First-principles data

Task: estimate the r2SCAN+D3(BJ) result for VN4 (space group P-1) (remark: not the ground state).
Answer: mean density of states in a window of roughly ±0.2 eV centred on EF 0.217 states/eV per atom, spin polarization near the Fermi level 3.13 % and maximum site-projected spin moment 1.825 Bohr magnetons

Task: estimate the MACE-MPA-0 (machine-learned potential) result for Ru3Ni7 (space group C2/m).
Answer: ΔHf 0.13 eV/atom

Q: What does DFT-r2SCAN give for BaLuAgS3 (space group Cmcm)?
A: The d_max from Ag to its first coordination shell is 2.522 Å.

Task: estimate the SevenNet-l3i5 (machine-learned potential) result for Ga2Al3NP4 (space group R3m).
Answer: V/N 18.5 Å^3/atom

Q: What does MS0 give for KGaTe2 (space group I-42d)?
A: The ΔHf is -0.72 eV/atom.

Task: estimate the DFT-r2SCAN result for YWN3 (space group R3c).
Answer: a 5.551 Å, c 13.78 Å, mass per unit volume 8.527 g/cm³ and mean nearest-neighbour distance 1.977 Å

Q: What does SevenNet-l3i5 (machine-learned potential) give for Ca3NiN2O (space group P4/mmm) (remark: not the ground state)?
A: The V/N is 15.2 Å^3/atom.

Task: estimate the DFT-r2SCAN result for CaLu2O4 (space group Fd-3m).
Answer: ΔHf -3.67 eV/atom